| crystal | case | functional | remark | minimum log10 ratio of the uptake rate on Cu(111) to that on SiO2 at 150 °C | minimum log10 ratio of the uptake rate on Cu(111) to that on SiO2 at 250 °C | minimum log10 ratio of the uptake rate on Cu(111) to that on SiO2 at 350 °C | upper bound of log_10(r_Cu(111)/r_SiO2), r = uptake rate, at 150 °C | upper bound of log_10(r_Cu(111)/r_SiO2), r = uptake rate, at 250 °C | upper bound of log_10(r_Cu(111)/r_SiO2), r = uptake rate, at 350 °C |
|---|---|---|---|---|---|---|---|---|---|
| clean copper (111) versus OH-terminated amorphous SiO2 (4.1 OH/nm²) | initial uptake of HfCl4 after the inhibitor pyridine (100 Pa; a full layer wherever it stays), precursor at 10 Pa | transition-state theory on r2SCAN+rVV10 (no better than guessing on published processes) | this method missed its lab check on sticking probabilities; first steps on ideal surfaces, not a film's selectivity; one patch of a glass that a learned potential made; the limits are for a further step that takes 1 s or no time; the slab has a lower form; this approach missed its lab check on selectivity; uptake on Cu(111) is rough | -20.7 | -19.8 | -7.1 | -10.7 | -9.4 | 0.0 |